{"formula": "InAlSb2(11-20) slab", "sg": "P3m1", "case": "slab thickness = 11.2 Å", "xc": "RPBE", "electron affinity χ [eV]": 3.79}
{"formula": "CdTe(110) slab", "case": "slab thickness = 13.9 Å", "expt.": "CdTe (zinc blende, F-43m): electron affinity = 4.28 eV (300 K)", "xc": "r2SCAN+D4", "electron affinity χ [eV]": 3.75}
{"formula": "Hf2ZrSe4S2", "case": "atomically thin sheet", "xc": "DFT (PBEsol)", "electron affinity χ [eV]": 5.15}
{"formula": "β-PtI2(001) slab", "case": "slab thickness = 6.8 Å", "xc": "HSE06@PBE", "electron affinity χ [eV]": 5.26}
{"formula": "Ga2AlAs3(11-20) slab", "sg": "P3m1", "case": "slab thickness = 4.1 Å", "xc": "DFT (PBE)", "electron affinity χ [eV]": 3.64}
{"formula": "SiGe5", "sg": "I-4m2", "case": "(100) surface, 4.0 Å film, hydrogen-capped", "xc": "DFT (PBE)", "electron affinity χ [eV]": 2.91}
{"formula": "LiAlH4", "sg": "P-43m", "case": "(110) surface, 11.3 Å film", "xc": "AM05", "electron affinity χ [eV]": 3.19}
{"formula": "MgZnO2", "sg": "R3m", "case": "(11-20) surface, 4.9 Å film", "xc": "PBE0@PBE", "electron affinity χ [eV]": 2.79}
{"formula": "gamma-AlH3(010) slab", "case": "slab thickness = 11.1 Å", "xc": "r2SCAN meta-GGA", "electron affinity χ [eV]": 3.16}
{"formula": "4H-SnS2", "sg": "P63mc", "case": "atomically thin sheet, number of layers: 5", "expt.": "SnS2 (P-3m1): electron affinity = 4.16 eV (single crystal, 300 K, slight surface contamination, possible band bending, XPS and IPES)", "xc": "HSE06@PBE", "remark": "doubtful", "electron affinity χ [eV]": 5.13}
{"formula": "PbHgSe2", "sg": "R3m", "case": "atomically thin sheet, number of layers: 2", "xc": "PBEsol+D3", "remark": "doubtful", "electron affinity χ [eV]": 5.61}
{"formula": "HfSnS4", "sg": "P2/m", "case": "atomically thin sheet, 1 ML", "xc": "HSEsol", "electron affinity χ [eV]": 6.14}